Computed values

Within CCSD(T)//ωB97X-D3(BJ), neutral loss of CO on electron ionization of gaseous CoF(CO)2 (products: CoF(CO)⁺ + CO + 2 e⁻) (remark: not checked against measurements; a large triples correction) is found to have a thermochemical threshold energy at 0 K of 9.70 eV.